Calculated properties

A neutral O interstitial in SrPO3F [P21/c] (24-atom cell, from the pure elements) was studied in r2SCAN, where its ΔEf equals 2.25 eV.

Within r2SCAN, a neutral Li interstitial in NiAl2O4 [Imma] (28-atom cell, from the pure elements) is found to have a ΔEf of 1.83 eV.

Within PBEsol, a neutral In vacancy (site 2 of 3) in In5AlP6 [C2] (36-atom cell, from the pure elements) (remark: doubtful: it relaxed to a cell whose proportions differ from the given one's by over 8%) is found to have a ΔEf of 4.34 eV.

Within MACE-MPA-0+D3(BJ) (machine-learned potential), a neutral As interstitial in In2Ga2P3As [Fmm2] (32-atom cell, from the pure elements) is found to have a ΔEf of 2.32 eV.

Within PET-OMat-S (machine-learned potential), neutral Va_Cu (next to 3 Sb) in Ca2Cu2AsSb [P-6m2] (24-atom cell, μi = μi(pure element)) is found to have a ΔEf of 0.03 eV.

Within PBEsol+D3(BJ), neutral H_i in In6GaN7 [R-3] (28-atom cell, μi = μi(pure element)) (remark: doubtful: it includes the strain energy of another functional's geometry) is found to have a ΔEf of 0.59 eV.

Within SCAN+rVV10, neutral Va_Al in TiVAl2 [I4/mmm] (36-atom cell, μi = μi(pure element)) (remark: doubtful: it includes the strain energy of another functional's geometry) is found to have a ΔEf of 3.16 eV.

Within LDA, neutral Zr_Hf in HfZrS2Se2 [P2_1/m] (24-atom cell, μi = μi(pure element)) (remark: doubtful: it includes the strain energy of another functional's geometry) is found to have a ΔEf of -0.01 eV.